Computed values

We ran PBE+D3(BJ) on monoclinic ordered In0.25Ga0.75Se [P21/m, monoclinic] and found that its compression modulus is 29 GPa.